## Rb2Ag2HfTe4 (P42/mcm)
r²SCAN results
formation energy: -0.89 eV/atom

## HgOS (P21)
r2SCAN+rVV10 results
energy above competing phases: 32 meV/atom

## FeWN2 (P63mc)
r²SCAN results
formation energy: -0.39 eV/atom

## Hf2ZrC3 (Immm), (103)-oriented surface
r²SCAN results
remark: on (103), N next to Hf, H to C and Hf
barrier to splitting adsorbed NH3 in r2SCAN: 0.88 eV
transition-state energy for splitting NH3 in r2SCAN: 0 eV

## Sr3SiO5 (tristrontium silicate) (P4/ncc)
r2SCAN+rVV10 results
magnetic moment: 0.00 μB/atom

## AgTaO3 (silver tantalate) (R-3c)
GGA-PBEsol results
calculated least direct gap: 1.87 eV

## Cs2Th2As3 (P-3m1)
rev-vdW-DF2 results
volume: 39.0 Å³/atom

## Fe9O10 (P-1)
r2SCAN+U results
volume: 10.8 Å³/atom

## CrPt2 (I4/mmm), (001)-oriented surface
r²SCAN results
work function: 5.03 eV

## 4H-InAs (P63mc), (10-16) surface
r2SCAN+rVV10 results
surface energy: 0.77 J/m2
observed: InAs (F-43m): surface energy 0.43 J/m² (single crystal, (110) face, indentation)

## CaBi2Se4 (Imma)
r²SCAN results
shear modulus: 26 GPa
Young's modulus: 64 GPa

## CaMnGeO4 (Pnma)
r²SCAN results
magnetic moment: 0.00 μB/atom

## BaSc21B24Sb6N6 (P-62m)
GGA-PBEsol results
magnetic moment: 0.00 μB/atom

## AgHgVO4 (C2/c), (110)-oriented surface
r²SCAN results
surface energy: 0.40 J/m2

## KPt6Si4 (P6/mmm)
r²SCAN results
formation energy: -0.53 eV/atom

## La5Nd3O12 (P3m1), N on O's site
the study of a defect (r2SCAN, against HSE06's band edges) results
defect's formation energy in mid-gap, under the growth that favours it: 1.19 eV